Computed values

According to OFR2, delafossite PdCoO₂ (R3̄m) (+2% strain along the [0001] axis, no transverse cell relaxation) has an average DOS within approximately ±0.2 eV of the Fermi level of 0.174 states/eV per atom and a mean magnitude of the group velocity on the Fermi surface of 4.943 10⁵ m/s.
At the SCAN level, gamma-molybdenum monocarbide (+2% strain along the [11̄00] axis, no transverse cell relaxation) shows an average DOS within approximately ±0.2 eV of the Fermi level of 0.202 states/eV per atom, a mean magnitude of the group velocity on the Fermi surface of 5.706 10⁵ m/s, a strain energy of 8.879 meV/atom and an applied uniaxial stress (σ > 0 for tension) of 12.36 GPa.
According to HLE17, BeZnPb₂As₄ (I4̄2m) has an average DOS within approximately ±0.2 eV of the Fermi level of 0.054 states/eV per atom.
According to GGA-PBEsol, HfTi₅Sn₄ (P4/m) (biaxial ε∥ = +0.75%, (001) plane) has an average DOS within approximately ±0.2 eV of the Fermi level of 0.919 states/eV per atom, a strain energy of 1.304 meV/atom and an avg. in-plane stress (+ = tension) of 1.651 GPa.
At the r²SCAN+rVV10 level, NbCr₂Se₅S (Cm) (+0.5% [010] uniaxial strain) shows an average DOS within approximately ±0.2 eV of the Fermi level of 0.307 states/eV per atom, a spin polarisation in the vicinity of the Fermi level of 38.57 % and a largest single-site spin moment (m_max) of 2.891 Bohr magnetons.
At the r²SCAN level, Co4Ga3Ge (R-3m) (on the lattice of Co4Ga3Sn) shows an average DOS within approximately ±0.2 eV of the Fermi level of 0.424 states/eV per atom, a spin polarisation in the vicinity of the Fermi level of 14.40 %, a GH of 58.88 GPa, an isotropic Young's modulus in the Voigt–Reuss–Hill (VRH) scheme of 152.8 GPa, a c11 of 217.2 GPa and a c12 of 92.16 GPa.
According to GGA-PBEsol, Y2Pt5P2 (P4/mmm) (remark: doubtful) has an average DOS within approximately ±0.2 eV of the Fermi level of 0.343 states/eV per atom.
According to GGA-PBEsol, CoNiCl₆ (P3̄1m) has an average DOS within approximately ±0.2 eV of the Fermi level of 0.493 states/eV per atom, a spin polarisation in the vicinity of the Fermi level of 96.66 % and a largest single-site spin moment (m_max) of 0.781 Bohr magnetons.
According to MVS, NbZrInAl (P4mm) has an average DOS within approximately ±0.2 eV of the Fermi level of 0.518 states/eV per atom.
According to LDA, ZrCoNi₂Al₄ (P4/mmm) (keeping the TiCoNi₂Al₄ lattice) has an average DOS within approximately ±0.2 eV of the Fermi level of 0.494 states/eV per atom.
According to r²SCAN, Hf4Nb4Mo (I4/mmm) (-1.2% uniaxial strain along [100]) has an average DOS within approximately ±0.2 eV of the Fermi level of 1.408 states/eV per atom, a strain energy of 1.355 meV/atom and an applied uniaxial stress (σ > 0 for tension) of -1.725 GPa.
At the GGA-PBEsol level, CoAl₇ (Fm3̄m) shows an average DOS within approximately ±0.2 eV of the Fermi level of 0.494 states/eV per atom.
According to LDA, Hf3B4 (Immm) (at 10 GPa) (remark: doubtful: the average over energy may be far from the value at the Fermi level itself, and can even change the other way) has an average DOS within approximately ±0.2 eV of the Fermi level of 0.393 states/eV per atom.
At the r²SCAN+rVV10 level, RuCoCu2Al2 (Fmm2) shows an average DOS within approximately ±0.2 eV of the Fermi level of 0.397 states/eV per atom, a spin polarisation in the vicinity of the Fermi level of -31.14 % and a largest single-site spin moment (m_max) of 1.955 Bohr magnetons.
At the AM05 level, Pt₂Ge₃ (P6₃/mmc) shows an average DOS within approximately ±0.2 eV of the Fermi level of 0.363 states/eV per atom.
At the r²SCAN level, Hf₃Nb₃Pt₂ (Pmm2) (-1.5% [010] uniaxial strain) shows an average DOS within approximately ±0.2 eV of the Fermi level of 0.573 states/eV per atom, a strain energy of 3.929 meV/atom and an applied uniaxial stress (σ > 0 for tension) of -4.675 GPa.
At the GGA-PBEsol level, CoV (Pm3̄m) (+1% [110] uniaxial strain) shows an average DOS within approximately ±0.2 eV of the Fermi level of 1.087 states/eV per atom, a mean magnitude of the group velocity on the Fermi surface of 2.554 10⁵ m/s, a spin polarisation in the vicinity of the Fermi level of 66.98 %, a largest single-site spin moment (m_max) of 1.177 Bohr magnetons, a magnetocrystalline anisotropy energy (positive for an easy axis) of 0.001 meV/atom and a magnetocrystalline anisotropy energy density (positive for an easy axis) of 0.016 MJ/m³.
According to LAK, Zr2Ti4GeAs2 (Amm2) (at 4.5 GPa) has an average DOS within approximately ±0.2 eV of the Fermi level of 0.394 states/eV per atom.
At the GGA-PBEsol level, Al₄N₂PAs (R3m) (biaxial ε∥ = +1.2%, (112̄0) plane) shows an average DOS within approximately ±0.2 eV of the Fermi level of 0.144 states/eV per atom, a strain energy of 2.879 meV/atom and an avg. in-plane stress (+ = tension) of 2.508 GPa.
According to LDA, rock salt cadmium telluride (Fm3̄m) has an average DOS within approximately ±0.2 eV of the Fermi level of 0.508 states/eV per atom and a mean magnitude of the group velocity on the Fermi surface of 5.723 10⁵ m/s.
According to GGA-PBEsol, CoPt₂Fe (P4/mmm) has an average DOS within approximately ±0.2 eV of the Fermi level of 0.942 states/eV per atom, a mean magnitude of the group velocity on the Fermi surface of 3.543 10⁵ m/s, a spin polarisation in the vicinity of the Fermi level of -57.18 %, a largest single-site spin moment (m_max) of 2.847 Bohr magnetons and an element-resolved orbital moment for the most magnetic element of 0.071 Bohr magnetons.
According to GGA-PBEsol, NbIrCo₂ (Amm2) has an average DOS within approximately ±0.2 eV of the Fermi level of 0.813 states/eV per atom.
According to LDA, FeCoPt (P6₃/mmc) (at p = 1.5 GPa) has an average DOS within approximately ±0.2 eV of the Fermi level of 0.578 states/eV per atom, a spin polarisation in the vicinity of the Fermi level of -46.60 % and a largest single-site spin moment (m_max) of 2.660 Bohr magnetons.
According to LDA, SiZr₂N (Immm) has an average DOS within approximately ±0.2 eV of the Fermi level of 0.567 states/eV per atom and a mean magnitude of the group velocity on the Fermi surface of 3.509 10⁵ m/s.